First-principles data

We ran DFT (r2SCAN) on an O atom (bonded to 1 In and 3 Zn; 3.41 Å from the defect) at an O vacancy holding two H (charge +2; as one H on metal and a hydroxyl; the missing O was bonded to 2 In, 1 Ga and 1 Zn; nearest metals In at 2.0 Å, Zn at 2.1 Å, Ga at 2.3 Å, In at 2.8 Å and Zn at 3.2 Å) in amorphous InGaZnO4 (remark: such values missed their lab check; a learned potential made the glass) and found that its ¹⁷O NMR quadrupolar coupling parameter C_Q is 3.72 MHz and its electric field gradient asymmetry parameter is 0.69.